First-principles data

formula; space group; case; experimental value; functional; result
orthorhombic gallium (Ga); Cmce; (010) surface, 7.7 Å film; Ga (Cmce): mean surface energy 0.77 J/m² (293 K); DFT (PBE); surface energy 0.72 J/m²
rhombohedral SiGe(0001) slab; R-3m; 6.5 Å film, hydrogen-capped; -; DFT (PBE); "distance between the film's outermost nuclei other than H 3.906 Å; shortest distance between two atoms other than H 2.356 Å"